amorphous InGaZnO4 cooled from the melt at 3 K/ps, Ga atom (bonded to 5 O; 3.47 Å from the defect) at an O vacancy holding two H (charge +2; as one H on metal and a hydroxyl; the missing O was bonded to 2 In, 1 Ga and 1 Zn; nearest metals Ga at 1.9 Å, Zn at 2.1 Å, In at 2.3 Å, In at 2.5 Å and Zn at 3.3 Å) by HSE06 on r²SCAN geometries (remark: such values missed their lab check; a learned potential made the glass) → NQCC C_Q for Ga-71 13.4 MHz